Calculated properties

When a substrate-free ZrO2 film 2 cation layers thick, cut parallel to the (001) plane of the antipolar Pbca crystal (indices based on a 10.1 × 5.3 × 5.1 Å unit cell, bare surfaces) is calculated with r²SCAN+rVV10 (remark: not checked against measurements; the film left that phase as it relaxed, and what it became depends on the search; the k-mesh can miss a band edge), the energy from the valence band maximum to the vacuum level (average of both surfaces) is 7.51 eV, the electron affinity averaged over both surfaces is 3.12 eV and the calculated Eg (counting any surface states) is 4.39 eV.

We ran HSE06 on r²SCAN+rVV10 geometries on a free-standing (110) film of 3 cation layers cut from non-polar orthorhombic (Pbcn) HfO2 (indexed on a 4.9 × 5.7 × 5.2 Å cell, bare) (remark: this method missed its lab check; the k-mesh can miss a band edge) and found that its ionisation energy from the bulk band edge (mean of both faces) is 7.79 eV.

We ran one-shot HSE06 on r²SCAN+rVV10 orbitals and geometries on a free-standing (100) slab of monoclinic (P21/c) Hf0.5Zr0.5O2 with 6 cation layers (2 NH3 adsorbed on each side of the slab per 27 Å² cell, alternating Hf and Zr cation planes) (remark: this method missed its lab check; sensitive to the arrangement of H; the k-mesh can miss a band edge) and found that its ionisation energy from the bulk band edge (mean of both faces) is 5.19 eV.